We ran r2SCAN on HfSnGe2Si4O16 [C2] (remark: doubtful: it includes the strain energy of another functional's geometry) and found that its mixing enthalpy with respect to C2 SnGeSi$_{2}$O$_{8}$ and C2 HfGeSi$_{2}$O$_{8}$ is 0.275 meV/atom.